{"compound": "tetragonal BaNiSn3 (101)", "space_group": "I4mm, #107", "system": "no spin", "method": "r2SCAN+rVV10", "surface energy [J/m²]": 0.90}
{"compound": "Br/Ge1Si4/H slab (ε = −2.6%, n_s = 1.2×10¹³ electrons/cm²)", "method": "Our DFT code (LDA, charged gate)", "Stark shift of the gap [meV]": 146, "capacitance-equivalent thickness [nm]": 1.49}
{"compound": "RbCu5S3", "space_group": "Pmma", "method": "r2SCAN", "density [g/cm³]": 5.11, "energy above competing phases [meV/atom]": 18, "cohesive energy [eV/atom]": 3.69}
{"compound": "orthorhombic As2Cs2CuNi", "space_group": "Pmc21, #26", "method": "r2SCAN", "remark": "the magnetic order is undecided", "largest atomic moment [μB]": 0.33, "magnetisation [T]": 0.00, "size of the spin polarisation at Fermi level [%]": 0.0, "lead of parallel spins over the best other order [meV per magnetic atom]": -0.6}
{"compound": "hexagonal HLaSe", "space_group": "P63/mmc, #194", "method": "r2SCAN+rVV10", "volume [Å³ per atom]": 19.6}
{"compound": "tetragonal CaNH (calcium imide)", "space_group": "P4/nmm, #129", "method": "r2SCAN", "calculated least direct gap [eV]": 2.43}
{"compound": "HoAsO4", "space_group": "I41/amd", "method": "r2SCAN", "remark": "4f moments left out", "magnetic moment [μB per atom]": 0.00}
{"compound": "chloromagnesite (magnesium dichloride)", "method": "r2SCAN", "formation energy [eV per atom]": -2.16, "lab value": "formation enthalpy = -641.83 kJ/mol (298 K)"}
{"compound": "monoclinic Br2OPo", "space_group": "P21/m, #11", "method": "r2SCAN", "electronic permittivity by r2SCAN": 4.98}
{"compound": "ThNb6Sn6", "space_group": "P6/mmm", "method": "r2SCAN", "volume [Å³ per atom]": 21.6}
{"compound": "WS2, doped with 10^19.2 cm⁻³ Ta, grown at 700 °C with anion share 0", "method": "VASP (PBEsol with hybrid band edges)", "remark": "in holes, at the solubility limit", "log10 of the doping limit per cm³": 19.70}
{"compound": "SiO2 of ATO topology with 6 –CH2– bridging units", "method": "Our DFT code (PBE-D3)", "refractive index": 1.545, "static permittivity": 3.86, "density [g/cm³]": 1.86}
{"compound": "GaP, doped with 10^19.1 cm⁻³ Be, grown at 900 °C with anion share 0.35", "method": "HSE (33% exact exchange) with charged-cell correction", "acceptor level [eV]": 0.0392}
{"compound": "trigonal Ga3Ir2", "space_group": "P-3m1, #164", "method": "r2SCAN", "density [g/cm³]": 12.53, "energy above competing phases [meV/atom]": 86, "cohesive energy [eV/atom]": 4.97, "states at Fermi level [per eV per atom]": 0.55}
{"compound": "0.5-µm-thick AlInAs2 doped at 5×10¹⁶ cm⁻³", "method": "PBEsol", "energy above the binaries [meV per atom]": 10.8}
{"compound": "wurtzite zinc telluride", "method": "HSE06+D3", "formation energy [eV per atom]": -0.52, "lab value": "ZnTe (F-43m): formation enthalpy = -28.1 kcal/mol (298 K)"}